First-principles data

Ge-Ge bond cleavage by H3PO4 in the germanium cluster model Ge(GeH3)(OH)2-GeH3 in water (3 further explicit waters, etchant at 1 mol/L, associative path) was studied in ωB97M-V/SMD//B3LYP-D4 (remark: this method missed its lab check), where its electronic energy of the exit-channel complex relative to the separated-reactant asymptote equals -65.2 kJ mol⁻¹.

the aqueous cleavage of the Si-F bond of Si(OSiH3)(OH)2-F (a cluster model of fluorinated SiO2) by acid hydrolysis with H3O⁺ (3 further explicit waters, etchant at 1 mol/L, associative path) was studied in ωB97M-V/SMD//B3LYP-D4 (remark: this method missed its lab check; probably too high, as the hydronium must stay beside the bond), where its electronic energy of the exit-channel complex relative to the separated-reactant asymptote equals 1.8 kJ mol⁻¹.

the reaction Si(OSiH3)2F-OSiH3 + HF + CH3COOH (aq, Si-O cleavage, SiO2 cluster model) (3 further explicit waters, etchant at 1 mol/L, its parts already together, associative path) was studied in ωB97M-V/SMD//B3LYP-D4 (remark: this method missed its lab check), where its electronic energy of the exit-channel complex relative to the separated-reactant asymptote equals -40.6 kJ mol⁻¹.

the aqueous cleavage of the Si-C bond of SiF3-CH3 (a cluster model of a low-k organosilicate) by HF (6 further explicit waters, etchant at 1 mol/L, associative path) was studied in ωB97M-V/SMD//B3LYP-D4 (remark: this method missed its lab check), where its electronic energy of the exit-channel complex relative to the separated-reactant asymptote equals -146.1 kJ mol⁻¹.

Si–N bond cleavage in the silicon nitride cluster model Si(NH2)3-NH2 by HF with acetic acid in aqueous solution (3 further explicit waters, etchant at 1 mol/L, its parts already together, associative path) was studied in ωB97M-V/SMD//B3LYP-D4 (remark: this method missed its lab check), where its electronic energy of the exit-channel complex relative to the separated-reactant asymptote equals -198.8 kJ mol⁻¹.

the aqueous cleavage of the Si-Si bond of Si(OSiH3)(SiH3)(OH)-SiH3 (a cluster model of silicon with oxygen) by HF2⁻ (3 further explicit waters, etchant at 1 mol/L, associative path) was studied in ωB97M-V/SMD//B3LYP-D4 (remark: this method missed its lab check), where its electronic energy of the exit-channel complex relative to the separated-reactant asymptote equals -186.3 kJ mol⁻¹.

the H2SO4-promoted aqueous-phase hydrolysis of the Si-O linkage in the Si(OSiH3)(OH)2-OSiH3 cluster representing SiO2 (3 further explicit waters, etchant at 1 mol/L, its parts already together, associative path) was studied in ωB97M-V/SMD//B3LYP-D4 (remark: this method missed its lab check), where its electronic energy of the exit-channel complex relative to the separated-reactant asymptote equals -25.0 kJ mol⁻¹.

Within ωB97M-V/SMD//B3LYP-D4, the aqueous cleavage of the Ge-N bond of Ge(OH)3-NHGe(OH)3 (a cluster model of the oxidised surface of a nitride of Ge) by HF (3 further explicit waters, etchant at 1 mol/L, associative path) (remark: this method missed its lab check) is found to have an electronic energy of the exit-channel complex relative to the separated-reactant asymptote of -81.5 kJ mol⁻¹.

attack by H2O2, with retention of its O–O bond, that ruptures the Si–O bond of a Si(OH)2F-OSiH3 cluster representing SiO2 in aqueous medium (3 further explicit waters, etchant at 1 mol/L, associative path) was studied in ωB97M-V/SMD//B3LYP-D4 (remark: this method missed its lab check), where its electronic energy of the exit-channel complex relative to the separated-reactant asymptote equals -11.3 kJ mol⁻¹.

the aqueous Si(OSiH3)(OH)2-OSiH3 + HF reaction (Si–O cleavage, SiO2 cluster model) (2 further explicit waters, etchant at 1 mol/L, associative path) was studied in ωB97M-V/SMD//B3LYP-D4 (remark: this method missed its lab check), where its electronic energy of the exit-channel complex relative to the separated-reactant asymptote equals -49.6 kJ mol⁻¹.

Within ωB97M-V/SMD//B3LYP-D4, the breaking of the germanium–silicon bond of Ge(OSiH3)3-SiH3, a cluster mimicking SiGe covered by its native oxide, by the HF2⁻ ion in water (3 further explicit waters, etchant at 1 mol/L, associative path) (remark: this method missed its lab check) is found to have an electronic energy of the exit-channel complex relative to the separated-reactant asymptote of -96.6 kJ mol⁻¹.

Within ωB97M-V/SMD//B3LYP-D4, Ti-N bond breaking by aqueous H3PO4 etchant on surface-oxidized Ti nitride (surface cluster model Ti(OH)3-NH2) (3 further explicit waters, etchant at 1 mol/L, a path on which the metal first binds the new group) (remark: this method missed its lab check; includes the metal's uptake of water; the metal may hold too few waters) is found to have an electronic energy of the exit-channel complex relative to the separated-reactant asymptote of -123.2 kJ mol⁻¹.